DFT results

We ran vdW-DF2 on the (101) Ta5Mo4Ni surface [P4/mmm] (9.4 Å film) and found that its work function is 3.32 eV.